tetragonal PtRhMn6 (#123) by r2SCAN -> unscreened Drude plasma energy 3.68 eV, lowest bulk plasmon energy 10.84 eV, plasmonic figure of merit −ε′/ε″ at 633 nm 0.04, αs (opaque sample) 42 %, visible transmittance T_vis at a film thickness of 10 nm 16 %, mean imaginary part of the interband dielectric function from 800 to 2500 nm 25